Calculated properties

compound; system; method; remark; net per-cycle Ni growth at 200 °C [atoms/nm²]; net per-cycle Si growth at 200 °C [atoms/nm²]; net per-cycle Ni growth at 300 °C [atoms/nm²]; net per-cycle Si growth at 300 °C [atoms/nm²]; net per-cycle Ni growth at 400 °C [atoms/nm²]; net per-cycle Si growth at 400 °C [atoms/nm²]
NiSi deposited by thermal ALD on Ni/Si-terminated NiSi(010) (axes b < a < c), NiCl2 then SiH4; doses: 10 Pa for 2 s then 100 Pa for 10 s, with 5 s purges; a mean-field microkinetic model on RPBE//rev-vdW-DF2 (worse than guessing on published processes); "this model missed its lab check; growth may be false or begin too cold, as the functionals may put it too far downhill; growth from the precursor alone may be false; some by-products' volatility is assumed; saturation is unsure, as dense layers rebuild the surface; self-limited growth, off the film's composition; the amount may depend on the film's assumed reach"; 15; 29; 22; 44; 23; 46